- LaO₂ (Fm-3m, No. 225), at 4 GPa: rSCAN calculated band-gap energy 0.00 eV